Simulation summary

We ran HSE06 on CoCuAl (No. 107) and found that its calculated band gap is 0.00 eV.

When Ca3Sc3Ge2TaO14 (No. 150) (on the lattice of Ca3Sc3Si2TaO14) is calculated with PBEsol, the calculated band gap is 4.20 eV.

When Sn5Pb4Si3 (No. 156) is calculated with TASK, the calculated band gap is 0.00 eV.

We ran HSE06 on InTa3Bi5 (P6/mmm) (-3% biaxial strain in the (10-10) plane) and found that its calculated band gap is 0.00 eV.

We ran HSE06 on Ba6Bi3N2 (I4/mmm) (-2% uniaxial strain along [110]) (remark: doubtful: it relaxed to a cell whose proportions differ from the given one's by over 8%) and found that its calculated band gap is 0.00 eV.

When TiBi2ScO6 (No. 146) (on the lattice of TiBi2FeO6) is calculated with optPBE-vdW, the calculated band gap is 0.00 eV.

When Cs4ZnCdSb2H2 (No. 6) is calculated with GLLB-SC, the calculated band gap is 2.46 eV.

When TlCuTiTe3 (P21/m) is calculated with r2SCAN, the calculated band gap is 0.17 eV.